1. SrLa$_2$In$_9$ (P4/mmm, tetragonal): r2SCAN nearest-neighbour La–In distance 3.36 Å, first-neighbor distance r(In–In) 3.37 Å, nearest-neighbour Sr–In distance 3.38 Å
2. RbAg$_2$TeBr$_8$ (P$\bar{1}$, triclinic): r2SCAN+rVV10 shifted to the HSE06 gap calculated absorption onset relative to the band gap 0.19 eV, direct optical absorption onset E$_{onset}$ at 10 μm⁻¹ 0.55 eV, direct optical absorption coefficient α at λ = 589 nm 3.1 per μm, maximum theoretical PV efficiency for a 0.5-micrometer-thick absorber (direct absorption only) 6.0 %
3. HfRuIr$_2$ (P4/mmm, tetragonal): r2SCAN CIELAB lightness 80, color coordinate a* 0.00, CIELAB b* 10, chroma C* 10
4. ordered PtIn$_{0.5}$Al$_{0.5}$ (Pmmm, orthorhombic): r2SCAN n(Al 3p) per atom summed over filled states 2.2, band center ε_3p − E$_F$ of occupied Al states -5.36 eV